1. antipolar o-Hf₀.₅Zr₀.₅O₂ (Pbca) with 12.5% Gd cation substitution compensated by 3.12% vacancies on the O sublattice, epitaxially strained to the (111) plane of the polar phase at 0% biaxial strain, in its own lowest-energy orientation, single Hf₁₄Zr₁₄Gd₄O₆₂ SQS: r2SCAN+rVV10 volume per cation site 34.23 Å³, σ_in-plane, mean (+ tensile, − compressive) -0.7 GPa